ordered W0.25Mo0.75Se2 in Pmm2, (010) biaxial strain, ε_∥ = -3.6%, ε_⊥ = 0 by rev-vdW-DF2 => mean distance to the nearest neighbour 2.515 Å, shortest distance from Mo to its first shell of neighbours 2.514 Å, longest distance from Mo to its first shell of neighbours 2.518 Å